crystal	space group	expt.	functional	shear modulus [GPa]	Young's modulus [GPa]	Poisson ratio	density [g/cm³]	hydrostatic bulk modulus [GPa]	universal anisotropy index
MgScCrS4	Imma	-	r2SCAN	30.7	81.6	0.33	2.93	79.7	0.76
monoclinic NiLiRb$_{5}$Si$_{2}$O$_{8}$	No. 15	-	r2SCAN+U	16.5	43.2	0.31	3.77	36.6	2.7
trigonal ZnCdSeS	No. 156	-	r2SCAN	21.6	57.9	0.34	4.99	61.8	0.31
orthorhombic Cu$_{2}$AsSe$_{2}$S	No. 36	-	r2SCAN	13.7	37.8	0.38	4.92	50.1	2.5
monoclinic Cr$_{2}$Tb$_{2}$C$_{3}$	No. 12	-	r2SCAN	74.5	193	0.29	8.01	154	0.69
trigonal MgSr$_{3}$Sb$_{2}$O$_{9}$	No. 164	-	r2SCAN	95.9	236	0.23	5.87	145	0.02
tetragonal AlPd$_{4}$Sr$_{2}$Ge$_{3}$	No. 115	-	r2SCAN	32.2	86.5	0.34	7.13	92.0	0.73
tetragonal Rh$_{2}$MgTe	No. 123	-	r2SCAN	51.0	137	0.34	9.20	146	0.50
tetragonal SnZn$_{12}$	No. 139	-	r2SCAN	32.0	84.8	0.32	7.38	79.7	0.23
Ba3CaS4	Cmmm	-	r2SCAN+rVV10	28.7	72.0	0.26	3.99	49.4	0.77
Fr2RbInF6	Fm-3m	-	r2SCAN	14.9	39.1	0.31	5.84	34.8	1.4
monoclinic La$_{6}$As$_{3}$P$_{2}$Se	No. 12	-	r2SCAN+rVV10	45.6	114	0.25	5.80	75.4	0.91
tetragonal Cu$_{2}$Pd$_{3}$W	No. 123	-	r2SCAN	78.3	208	0.33	12.6	200	1.3
orthorhombic MgY$_{2}$	No. 63	-	r2SCAN	20.4	52.7	0.29	3.80	42.5	6.1
tetragonal In$_{2}$SbAs	No. 122	-	r2SCAN+rVV10	25.1	64.9	0.29	5.66	52.2	0.65
triclinic C$_{12}$H$_{18}$Cd$_{3}$N$_{12}$O$_{2}$S$_{4}$	No. 2	-	r2SCAN+rVV10	8.3	20.8	0.25	2.41	12.3	6.7
Cu3MnSe2S2	C2	-	r2SCAN	15.8	44.1	0.40	5.01	71.8	1.0
LaYbS3	Cmcm	LaYbS3 (α, YScS3 type, Pna21): density = 5.57 g/cm³ (single crystal, X-ray)	r2SCAN	32.3	84.5	0.31	5.66	72.3	0.53
orthorhombic Ni$_{2}$LaCaGe$_{4}$	No. 38	-	r2SCAN	49.2	125	0.27	6.48	91.5	0.19
hexagonal Ta$_{2}$ScB$_{6}$	No. 191	-	r2SCAN	243	565	0.16	9.41	277	0.18
BaMnF6	R-3m	density = 4.58 g/cm³ (BaGeF6 type, X-ray density)	r2SCAN+U	27.1	70.6	0.30	4.61	59.5	0.63
BaSrCaAu2	C2/m	-	r2SCAN	12.2	32.1	0.31	6.11	27.8	0.25
orthorhombic Ni$_{6}$MoSc	No. 25	-	r2SCAN	78.4	208	0.33	8.56	200	0.19
monoclinic Ba$_{3}$Ge$_{2}$P$_{4}$	No. 15	-	r2SCAN+rVV10	26.5	66.6	0.25	4.33	45.0	0.82